orthorhombic Sr2Pt2Al (Immm) was studied in DFT (LDA) (remark: doubtful: it includes the strain energy of another functional's geometry), where its formation energy from the elements equals -0.84 eV per atom. TiIrGa5 (P4/mmm) was studied in DFT (r2SCAN), where its formation energy from the elements equals -0.41 eV per atom. Within LAK, HfV2In4 (I4/mmm) (remark: doubtful: it includes the strain energy of another functional's geometry) is found to have a formation energy from the elements of 0.15 eV per atom. tetragonal YTa2Si2C (P4/mmm) was studied in optB88-vdW (remark: doubtful: it includes the strain energy of another functional's geometry), where its formation energy from the elements equals -0.56 eV per atom. Zr6AlGa2C3 (C2/m) was studied in DFT (r2SCAN), where its formation energy from the elements equals -0.82 eV per atom. Sc2IrNi3 (R-3m) was studied in PET-OMat-S (machine-learned potential), where its formation energy from the elements equals -0.63 eV per atom. Within vdW-DF, tetragonal LaIrAl5 (P4/mmm) is found to have a formation energy from the elements of -0.64 eV per atom. Rb2LiIrBr6 (P-3m1) was studied in hybrid DFT (HSE06), where its formation energy from the elements equals -1.36 eV per atom. Within MS1, trigonal CGe2Si5 (P3m1) is found to have a formation energy from the elements of 0.32 eV per atom. Within DFT (LDA), orthorhombic BaZnInGa2 (Imm2) is found to have a formation energy from the elements of -0.42 eV per atom. Within revTPSS, rhombohedral Hf2PdTe3Se3 (R3) (remark: doubtful: it includes the strain energy of another functional's geometry) is found to have a formation energy from the elements of -0.81 eV per atom. Within SCAN+rVV10, SnWS2Se2 (Cm) (remark: doubtful: it includes the strain energy of another functional's geometry) is found to have a formation energy from the elements of -0.25 eV per atom.